DFT results

hexagonal Cr$_3$N$_5$W$_2$ in #187 by SCAN => DOS within ~0.2 eV of E$_F$ 0.812 states/eV per atom
tetragonal BiGa$_3$Te$_2$ in #139 by AM05 => DOS within ~0.2 eV of E$_F$ 0.361 states/eV per atom